Calculated properties

RPBE//rev-vdW-DF2 run on the reaction NH2* → NH* + H* on Mo(110) (remark: not checked against measurements) finished: reaction energy (each species adsorbed separately) = -0.81 eV
r2SCAN+rVV10 run on amorphous Al2O3 with 7.2 OH per nm², reaction O-H* + MoO2Cl2 → O-MoO2Cl* + HCl at a full inhibitor layer of aniline (bound by aniline + OH* → C6H6N* + H2O; 4.5 per nm²), 1.11 nm² cell (remark: not checked against measurements; one patch of a glass that a learned potential made; the slab has a lower form) finished: reaction energy (from the separated reactants to the separated products) = 0.82 eV
rev-vdW-DF2 run on the reaction SiF(CH3)2* → Si(CH3)2* + F* on Ir(111) (remark: not checked against measurements) finished: reaction energy (each species adsorbed separately) = 1.00 eV
HSE06-D3(BJ)//r2SCAN+rVV10 run on α-cristobalite SiO2(101) with 4.9 Si-H per nm², reaction Si-H* + Ru(tmm)(CO)3 → Si-Ru(CO)3(tmm·H)* (Ru(tmm)(CO)3 = tricarbonyl(trimethylenemethane)ruthenium), 1.63 nm² cell (remark: not checked against measurements) finished: reaction energy (from the separated reactants to the adsorbed products) = -0.63 eV